Simulation summary

HISS gives the Ti₂IrSi₂(100) surface (P4/mbm) (9.1 Å film) a calculated bandgap energy of 0.00 eV. hybrid DFT (HSE06) predicts that a P atom occupying a Se lattice site in ordered In₀.₅Al₀.₅Se (I4/mcm) (1 in 16) has a density of electronic states g(E) within roughly 0.4 eV on either side of the Fermi level of 0.173 states/eV per atom. hybrid DFT (HSE06) predicts that a slab model of the (10-11) surface of Ta₂W₃Mo₂ (about 11 Å thick (on the ordered crystal's own axes)) has a density of electronic states g(E) within roughly 0.2 eV on either side of the Fermi level of 0.518 states/eV per atom. DFT-LDA predicts that Cs₂Ni₃S₄ (Fmmm) has a calculated maximum gap around the Fermi energy of 0.728 eV and a calculated highest occupied to lowest unoccupied eigenvalue gap of 0.728 eV. HSE12s predicts that the neutral Y self-interstitial in MgY₂S₃ (P-3m1) (24-atom cell) has a density of electronic states g(E) within roughly 0.4 eV on either side of the Fermi level of 0.327 states/eV per atom. DFT (PBEsol) predicts that the Si₂CGe(100) surface (C2) (12.0 Å film) has an electron affinity (EA) of 4.79 eV. hybrid DFT (HSE06) gives an O atom occupying a N lattice site (next to 3 Nb and 3 Ti) in Ti₂Nb₂CN₃ (C2/m) (8.33% O) a density of electronic states g(E) within roughly 0.4 eV on either side of the Fermi level of 0.241 states/eV per atom. r2SCAN+rVV10 gives the Pb₃Sn₂S₄Se(100) surface (I4mm) (8.3 Å film) (remark: doubtful: the cells may differ in a second way, such as a distortion that only some of them made, so their differences needn't come from the stated change) an electron affinity (EA) of 3.35 eV.